Calculated properties

Compound  System  Theory  Remark  Stable charge with the Fermi level at the VBM of β-Ga2O3 [e]  Stable charge with the Fermi level at the CBM of β-Ga2O3 [e]
W on Ga's site near the interface of amorphous Al2O3 on β-Ga2O3(-201)  depth 7.0 Å in β-Ga<sub>2</sub>O<sub>3</sub> (from interface 1)  HSE06 hybrid DFT  one site in one model; shallow levels aren't counted  3  0.00